With ωB97M-V/SMD//B3LYP-D4, we obtain for intermediate II of the aqueous-phase hydrolysis of Si–Ge in Si(GeH$_{3}$)(OH)$_{2}$–GeH$_{3}$ (SiGe cluster) (3 further explicit waters, in pure water, associative path; at this point: with the bond broken and a new group on the center) an intrinsic atomic orbital charge on the leaving Ge of -0.29 e.